DFT results

(10-10)-oriented Ti2NSb surface [P63/mmc, #194], film thickness 13.9 Å by r²SCAN -> surface formation energy 1.98 J m⁻²
NaTl3Cu4Te2O12 [C2/m, #12], Zn_Tl defect (site 2 of 2), substitution level 1/6 by GGA-PBEsol (remark: not the ground state) -> net spin magnetic moment per cell 7 μ_B, maximum spin magnetic moment on a single atom 0.552 μ_B
LaCo2Pt2Si [Cmmm, #65] by GGA-PBEsol -> a-axis length 5.491 Å, unit-cell parameter b 8.497 Å, unit-cell parameter c 4.014 Å, density ρ 11.97 g/cc, mean NN distance 2.509 Å, mean nearest-neighbour (NN) distance of platinum for a coordination number of 8 2.621 Å
Na2UO4 [Pbam, #55], Ca_Na defect, substitution level 1/8 by r²SCAN -> substitution energy E_sub -2.59 eV
PdAgS4 [P2/c], (010) surface, 7.7 Å film by GGA-PBEsol -> computed energy gap 0.00 eV
ordered In0.5Ga0.5P [P3m1, #156] by PET-OMat-S (machine-learned potential) -> E_form -0.29 eV per atom
BaCu8P4 [P-1], (100) surface, 5.0 Å film by DFT-LDA (remark: doubtful) -> work function Φ 4.86 eV
CaMg2Cu2 [I4/mmm, #139], Zn_Cu defect, substitution level 1/10 by r2SCAN+rVV10 -> electronic DOS in a window of about ±0.4 eV centered on the Fermi energy 0.449 states/eV per atom
(10-10)-oriented BaSr2Ag6 surface [P6/mmm, #191], film thickness 14.2 Å by GGA-PBEsol -> work function Φ 3.36 eV
MgFe4Rh5 [P4/mmm, #123] by MACE-MPA-0 (machine-learned potential) -> second-order elastic constant C44 98.33 GPa, Poisson's ratio from the Hill-averaged bulk and shear moduli 0.333, polycrystalline longitudinal sound velocity 5.387 km s⁻¹, transverse sound velocity v_t of the polycrystalline aggregate 2.697 km s⁻¹, θ_D^el 373.3 K
Hf3Te [I-4, #82] by GGA-PBEsol -> E_form -0.40 eV per atom
Mn3B2 [P4/mbm, #127] by GGA-PBEsol -> second-order elastic constant C13 220.0 GPa, second-order elastic constant C33 392.0 GPa, second-order elastic constant C44 231.6 GPa, maximum spin magnetic moment on a single atom 1.347 μ_B, Poisson's ratio from the Hill-averaged bulk and shear moduli 0.252, polycrystalline longitudinal sound velocity 8.441 km s⁻¹
NbAu2 [P6/mmm, #191], Y_Nb defect, substitution level 1/9 by vdW-DF-cx -> electronic DOS in a window of about ±0.4 eV centered on the Fermi energy 0.349 states/eV per atom
YCo2Ga2 [Cmme], Ti substituting for Y, 1 in 6 by vdW-DF-cx (remark: doubtful: it includes the strain energy of another functional's geometry) -> substitution energy E_sub 1.79 eV
TiVC2, (11-20) film, about 7 Å thick (on the ordered crystal's own axes), with Cr for the outermost V by r²SCAN -> work function Φ 4.03 eV
HfMn2Ga5 [C2/m], Zr substituting for Hf, 1 in 4 by HSE (remark: doubtful: it includes the strain energy of another functional's geometry) -> substitution energy E_sub -0.52 eV
Ga3Al5P2As6 [R3m, #160] by r²SCAN -> a-axis length 3.976 Å, unit-cell parameter c 77.92 Å
B6As5Sb [Pm, #6], Si_B defect (site 6 of 6), substitution level 1/24 by r²SCAN -> a-axis length 5.999 Å, unit-cell parameter b 3.458 Å, unit-cell parameter c 8.487 Å, average distance from the dopant site to its 4 nearest neighbors 2.302 Å, atomic volume change ΔΩ/Ω_0 1.893 %
Pd3Au3Cu2 [Immm], (100) surface, 7.8 Å film by HSE12 (remark: doubtful: it includes the strain energy of another functional's geometry) -> surface formation energy 1.37 J m⁻²
CoNi [P-3m1], (10-11) surface, 4.1 Å film by r²SCAN -> magnetic moment 1.38 μB/atom
Sn2Te3 [R-3m], neutral B interstitial, 35-atom cell by r²SCAN -> electronic DOS in a window of about ±0.4 eV centered on the Fermi energy 0.442 states/eV per atom
PtNiCuRu [Imm2, #44] by GGA-PBEsol -> density ρ 13.73 g/cc, mean NN distance 2.529 Å, a-axis length 3.691 Å, unit-cell parameter b 3.808 Å, unit-cell parameter c 14.41 Å, mean nearest-neighbour (NN) distance of copper for a coordination number of 12 2.607 Å
SnSi5C4Ge2 [Pmm2, #25], B_C defect (site 1 of 4), substitution level 1/16 by r²SCAN -> electronic DOS in a window of about ±0.4 eV centered on the Fermi energy 0.101 states/eV per atom
HfPt4S4Se6 [C2/m], sheet, 1 layer by PET-OMat-S (machine-learned potential) (remark: doubtful: it includes the strain energy of another functional's geometry) -> E_form -0.60 eV per atom
Mn2Ga2Ge [P-3m1], (10-10) surface, 7.1 Å film by HSE (remark: doubtful) -> work function Φ 4.27 eV
CsRb2Ag3AsP [R3m, #160] by GGA-PBEsol (remark: doubtful) -> reciprocal of the direction-averaged inverse hole effective mass 0.602 m_e
(0 0 1)-oriented HgSe surface [Pmmn, #59], film thickness 19.2 Å by HSE (remark: doubtful: the run may have ended in a false, metastable or unconverged electronic or spin state) -> computed energy gap 0.00 eV; vs experiment: bulk HgSe (F-43m): band gap = 0.0 eV (zero-gap material)
(1 0 1)-oriented Ta5Mo4Pt surface [P4/mmm, #123], film thickness 6.3 Å by r²SCAN -> surface formation energy 3.23 J m⁻²
KNaAsH [P3m1, #156] by GGA-PBEsol -> bulk elastic modulus 17 GPa
(11-20)-oriented RbCdIrCl6 surface [P312, #149], film thickness 13.0 Å by MACE-MPA-0+D3(BJ) (machine-learned potential) -> surface formation energy 0.43 J m⁻²
Li4Si2Se5S [Cm, #8] by GGA-PBEsol -> average S nearest-neighbor distance 2.200 Å, average Se nearest-neighbor distance 2.246 Å
Zr4CN3 [P4/mmm, #123], B_C defect, substitution level 1/4 by HSE -> electronic DOS in a window of about ±0.4 eV centered on the Fermi energy 0.248 states/eV per atom